DFT results

1. adsorbed TaF5 on bare Co(0001), undissociated, 1.19 molecules/nm²: vdW-DF2 shortest adsorbate–surface Ta–Co distance 2.94 Å
2. adsorbed TaCl5 on clean CoSi2(111) with a Si–Co–Si triple layer as the outermost layer, undissociated, 0.91 molecules/nm²: vdW-DF2 (remark: at best metastable, as a reacted form is lower in r2SCAN+rVV10) shortest adsorbate–surface Ta–Co distance 2.65 Å